Calculated properties

PET-OMat-S (machine-learned potential) run on LiNbFeSn (F-43m), +1% biaxial strain in the (001) plane, other dimensions held finished: energy relative to the unstrained structure = 2.912 meV atom⁻¹, average in-plane normal stress (+ tensile, − compressive) = 3.100 GPa
HSEsol run on Ag4InSnSb2 (P-4m2) finished: DOS near EF (about ±0.2 eV) = 0.271 states/eV per atom
evGW@r²SCAN run on andalusite (Al2SiO5), P = 4 GPa finished: strong optical absorption onset E_onset at 10 μm⁻¹ = 10.30 eV, R at 589 nm = 4.431 %, refractive index at a wavelength of 589 nm = 1.533, extinction coefficient at 589 nm = 0.000, refractive index at a wavelength of 193 nm = 1.606, extinction coefficient at 193 nm = 0.000 [lab value: Al2SiO5 (andalusite, Pnnm) at ambient pressure: refractive index 1.638 (at 589 nm, mean refractive index)]
optB88-vdW run on K2CN2 (#12) finished: effective mass of electrons = 0.68 mₑ
SCAN+rVV10 run on Pt3HfSe6Te2 (#156) finished: E_f = -0.73 eV/atom
mBJ run on Mg3BN3 (#123), biaxial ε∥ = -1%, (001) plane finished: strong optical absorption onset E_onset at 10 μm⁻¹ = 4.423 eV, R at 589 nm = 12.09 %, refractive index at a wavelength of 589 nm = 2.064, extinction coefficient at 589 nm = 0.048, refractive index at a wavelength of 193 nm = 2.275, extinction coefficient at 193 nm = 0.462
DFT-r2SCAN run on Sn3In2Mg3 (#71) finished: DOS near EF (about ±0.2 eV) = 0.386 states/eV per atom
DFT-r2SCAN run on Ni2Ti3O8 (C2/m) finished: E_f = -2.63 eV/atom
DFT-PBEsol run on Y8Te3 (#166), P = 2 GPa finished: DOS near EF (about ±0.4 eV) = 1.075 states/eV per atom
CHGNet 0.3.0 (machine-learned potential) run on FeSi5 (I4/mcm), -1% biaxial strain in the (001) plane finished: volume per atom = 13.1 Å³/atom
HSE12s+SOC run on InPt2Y2 (#127), biaxial ε∥ = -1.5%, (001) plane (remark: doubtful) finished: DOS near EF (about ±0.2 eV) = 0.478 states/eV per atom
DFT-PBEsol run on Ga4CuRu3 (#166) finished: E_f = -0.30 eV/atom
DFT-PBEsol run on CrV10 (#12) finished: softest optical mode frequency at q = 0 (negative if unstable) = 143.9 1/cm
TM run on CaC4O4 (#141), uniaxially strained by +0.8% along [100] finished: effective mass of electrons = 2.20 mₑ
rev-vdW-DF2 run on HfS3 (#11), uniaxially strained by +3% along [100] finished: effective mass of electrons = 0.63 mₑ
DFT-r2SCAN run on Ir10VTa (#44) finished: volume per atom = 14.4 Å³/atom
DFT-r2SCAN run on Fe5Al3 (Cmmm) (remark: doubtful: it relaxed to a cell whose proportions differ from the given one's by over 8%; without LO-TO splitting) finished: ω_max(Γ) = 403 1/cm
DFT-r2SCAN run on Cd3Pb3S2Se4 (#164) finished: effective mass of electrons = 0.20 mₑ
DFT-r2SCAN run on Sn4Pt3RhLa2 (#115), P = 4 GPa finished: DOS near EF (about ±0.2 eV) = 0.561 states/eV per atom
DFT-PBEsol run on PtLa2Sb2 (#194) finished: volume per atom = 28.2 Å³/atom
TPSS run on FeCrSrP2 (#119) finished: calculated bandgap = 0.00 eV
DFT-HSE06 run on InAgSe2 (#160) finished: calculated bandgap = 0.00 eV [lab value: InAgSe2 (chalcopyrite, I-42d): band gap 1.24 eV (300 K)]
DFT-HSE06 run on BiScNa2Se2S2 (#10), biaxial ε∥ = +0.5%, (001) plane finished: calculated bandgap = 2.41 eV
TM run on Pt5Fe (#123) finished: volume per atom = 14.6 Å³/atom